Simulation summary

Ba3Lu2MoO9 (P-3m1) was studied in HSE06, where its calculated least direct gap equals 3.09 eV.
Within r²SCAN, NeIr4P12 (Im-3) is found to have a calculated least direct gap of 0.62 eV.
RbK3Nb3SbO12 (No. 166) was studied in HSE06, where its calculated least direct gap equals 4.93 eV and its calculated band gap with spin-orbit coupling equals 4.85 eV.
SiAsH (No. 156) was studied in HSE06+D3, where its calculated least direct gap equals 3.62 eV, its density equals 3.18 g/cm³ and its energy above competing phases equals 77 meV/atom.
Within HSE06, brucite (Mg(OH)2) is found to have a calculated least direct gap of 6.45 eV.
Within HSE06, K2PtH6 (No. 225) is found to have a calculated least direct gap of 5.07 eV.
SrZn(CN2)2 (No. 63) was studied in HSE06, where its calculated least direct gap equals 4.42 eV.
Na2SnI4 (No. 12) was studied in r²SCAN, where its calculated least direct gap equals 1.97 eV.